Computed values

The (01-12) surface of Cr2B5 in P-3m1 was studied in r2SCAN, where its work function equals 4.86 eV.

LiYMgWN₄ in P2₁/c was studied in r2SCAN, where its volume equals 13.7 Å³/atom.

Ba₄Zr₃TeO₁₂ in Im3̄m was studied in r2SCAN with independent particles and HSE06's gap, at long wavelengths, where its long-wave birefringence by independent particles equals 0.000 and its long-wave refractive index by independent particles equals 2.17.

V₂O₅ (divanadium pentoxide) in C2 was studied in r2SCAN+rVV10, where its magnetic moment equals 0.00 μB/atom.

Within phonons at Γ and the response to a field (r2SCAN+rVV10), LiCuAsP₃ in P1̄ (temperature: 600, bands: hse06, carriers: holes, doping: 19) is found to have a static permittivity, as AMSET was given it of 12.8 and a polar phonon's effective energy of 38 meV.

A (011̄2) slab of magnesium tungsten molybdenum nitride (MgWMo₂N₆) in R3m was studied in r2SCAN (remark: may be polar), where its surface energy equals 2.89 J/m2.

Within r2SCAN, gallium sulfide (GaS₂) in R3m (wavelength: 633, thickness: 10) is found to have a contrast of the reflectance between polarisations at 633 nm of 0 points.

ordered Hf₀.₅Ti₀.₅Ge₂ in F222 was studied in r2SCAN, where its formation energy equals -0.40 eV/atom.

Within r2SCAN, a (1 1 1̄) slab of cesium mercury aluminum telluride (CsHgAlTe₃) in C2/c is found to have a surface energy of 0.20 J/m2.

SiS2 in P42/nmc was studied in r2SCAN+rVV10, where its barrier to sliding equals 3.97 meV/Å² and its barrier to sliding, at the harder gap if there are two equals 3.97 meV/Å².

Within r2SCAN, Ba₂Hg(BO₃)₂ (0 0 1) in Pbca is found to have a surface energy of 0.39 J/m2.

Within r2SCAN, a (1 1 6) slab of zinc gallium aluminum arsenide (ZnGa₃Al₂As₆) in P4̄m2 is found to have a work function of 5.34 eV.

tantalum tungsten boride (Ta₂W₂B) in Cmcm was studied in r2SCAN, where its volume equals 14.4 Å³/atom.

Within r2SCAN+U, calcium manganese oxide (CaMn₄O₅) in P1̄ is found to have a magnetic moment of 0.00 μB/atom.

Within HSEsol, Li2Ba3Te2F4 in I4/mmm is found to have a formation energy of -2.94 eV/atom.

VO (vanadium(II) oxide) in Pmmn (temperature: 300) was studied in Boltzmann equation in the hybrid HSE06, where its mean width of the phonons, as a share of their frequency, at 300 K by the Boltzmann equation in HSE06 equals 0.60 % and its share of the lattice thermal conductivity that is tunnelling between modes at 300 K by the Boltzmann equation in HSE06 equals 0.00 %.

Within Boltzmann equation in r2SCAN+U, with Zn's mass set to 40, zinc nickel oxide (ZnNi₃O₄) in Pm3̄m (temperature: 300, grain: 20, mass of: Zn, mass: 40.0) (remark: without scattering by spins) is found to have a mean lattice thermal conductivity at 300 K by the Boltzmann equation in r2SCAN+U, with one element's mass changed of 37.63 W/(m K), a lattice thermal conductivity in its best direction at 300 K by the Boltzmann equation in r2SCAN+U, with one element's mass changed of 37.63 W/(m K), a lattice thermal conductivity in its worst direction at 300 K by the Boltzmann equation in r2SCAN+U, with one element's mass changed of 37.63 W/(m K), a ratio of the best direction's lattice thermal conductivity to the worst's at 300 K by the Boltzmann equation in r2SCAN+U, with one element's mass changed of 1.00, a mean lattice thermal conductivity with one isotope of each element at 300 K by the Boltzmann equation in r2SCAN+U, with one element's mass changed of 38.50 W/(m K) and a lattice thermal conductivity along a at 300 K by the Boltzmann equation in r2SCAN+U, with one element's mass changed of 37.63 W/(m K).

Within r2SCAN, Rb₅Ge₂H₄ in P1̄ is found to have a contrast of the reflectance between polarisations at 555 nm of 10 points.

Within r2SCAN, the (110) surface of PtInTaO6 in P42nm is found to have a surface energy of 1.34 J/m2.

Within r2SCAN, BeB₂CN₄ in I4̄2m is found to have a formation energy of -0.89 eV/atom.

Within HSE06, PdO₂ (palladium(IV) oxide) in R3̄m is found to have a calculated band gap of 2.89 eV.

Within r2SCAN, BiAlSiS₄ in Ccce is found to have a volume of 27.1 Å³/atom.

K8Al2O7 in Pa-3 was studied in r2SCAN, where its density equals 2.65 g/cm³, its energy above competing phases equals 58 meV/atom and its cohesive energy equals 3.94 eV/atom.

ZnAl in R-3m was studied in r2SCAN, where its shear modulus equals 29 GPa and its Young's modulus equals 78 GPa.